Relaxed structures from a DFT study of the aqueous cleavage of the Zn-O bond of Zn(OH)(H2O)2-OGa(OH)2(H2O) (a cluster model of an oxide of In, Ga, Zn or Sn, such as IGZO or ITO) by HF; 3 further explicit waters

They can include metastable forms and fragments. Learned potentials proposed many of the starting structures.

An intermediate (1 F, 1 Ga, 16 H, 10 O and 1 Zn atoms, singlet), relaxed in B3LYP-D4 in a continuum of water:
29
pbc="F F F"
O -2.495 -0.426 -1.21
Ga -2.494 0.673 0.312
O -1.992 2.393 -0.198
O -4.038 0.691 1.311
O -0.947 0.025 1.172
Zn 0.931 0.106 0.204
O 0.658 2.24 0.013
O 0.077 -0.004 -1.806
O 0.997 -2.048 0.141
F 1.96 0.198 1.915
O 4.432 0.352 1.245
O 2.798 0.203 -0.921
O -1.491 -2.849 -0.523
H -3.239 -0.289 -1.816
H -2.424 3.081 0.327
H 0.948 2.687 0.823
H -4.363 -0.206 1.483
H -0.327 2.417 -0.052
H -0.898 -0.198 -1.76
H 0.467 -0.743 -2.297
H 1.208 -2.426 1.009
H 0.096 -2.403 -0.097
H -1.074 -0.869 1.524
H 4.78 1.232 1.453
H 3.514 0.326 1.643
H 3.542 0.322 -0.278
H 2.828 0.977 -1.505
H -1.934 -2.015 -0.829
H -1.52 -3.451 -1.282

The products' complex (1 F, 1 Ga, 16 H, 10 O and 1 Zn atoms, singlet), relaxed in B3LYP-D4 in a continuum of water:
29
pbc="F F F"
O 2.865 -0.961 0.135
Ga 3.104 0.857 0.492
O 4.891 1.159 0.869
O 1.949 1.458 1.839
O 2.463 1.649 -1.074
Zn -1.049 -0.258 -0.296
O 0.361 -1.559 0.599
O -0.537 1.27 1.064
O 0.196 0.568 -1.799
F -1.673 -1.67 -1.571
O -3.942 -2.406 -0.615
O -2.534 -0.915 1.169
O -2.627 1.141 -0.997
H 3.46 -1.518 0.66
H 5.019 2.017 1.302
H 0.209 -2.468 0.299
H 2.12 1.034 2.693
H 1.334 -1.365 0.411
H 0.423 1.327 1.377
H -0.753 2.149 0.719
H 0.423 -0.09 -2.472
H 1.069 0.992 -1.518
H 2.376 2.611 -0.996
H -3.953 -3.36 -0.449
H -3.081 -2.224 -1.092
H -3.201 -1.469 0.69
H -3.029 -0.175 1.553
H -2.407 1.515 -1.865
H -3.477 0.691 -1.128

The reactants' complex (1 F, 1 Ga, 16 H, 10 O and 1 Zn atoms, singlet), relaxed in B3LYP-D4 in a continuum of water:
29
pbc="F F F"
O -1.279 -1.34 -4.325
Ga -0.233 -1.265 -2.811
O -0.153 -2.929 -1.972
O 1.511 -0.628 -3.019
O -0.897 -0.124 -1.458
Zn 0.051 0.032 0.381
O 1.043 0.049 2.294
O -0.023 -2.109 0.539
O 2.016 0.011 -0.508
F -0.894 0.923 3.722
O -1.81 0.207 1.442
O 0.059 2.169 0.253
O -0.487 3.244 2.648
H -1.239 -0.514 -4.829
H -0.921 -3.484 -2.17
H 0.376 0.391 2.963
H 2.087 -1.25 -3.489
H 1.784 0.674 2.315
H 0.762 -2.475 0.973
H -0.063 -2.534 -0.37
H 2.591 -0.651 -0.095
H 1.95 -0.25 -1.475
H -1.156 0.75 -1.785
H -1.591 0.458 2.39
H -2.272 -0.644 1.49
H -0.141 2.621 1.122
H 0.924 2.507 -0.027
H -0.692 2.4 3.141
H -1.307 3.76 2.661
